DFT results

Task: estimate the DFT (PBEsol) result for tetragonal BST 50/50 (space group P4/mmm) (-0.8% uniaxial strain along [110]) (remark: doubtful).
Answer: orientationally averaged effective hole mass (harmonic average) 1.147 m_0

Task: estimate the DFT (PBEsol) result for orthorhombic TaBiBa2O6 (space group Amm2) (started as Amm2).
Answer: formation energy from the elements -2.50 eV/atom